Calculated properties

compound, case, method, remark, apparent activation energy relative to the gas-phase reactant [eV]
reaction Ru(acac)3* → Ru(acac)2* + acac* on Ru(0001) precovered with 5.7 CO per nm², "1.59 nm² cell, acac: acetylacetonate", RPBE//rev-vdW-DF2, "the path may rise further; any barrier to entering the layer is left out; only an estimate, as no saddle converged", 4.05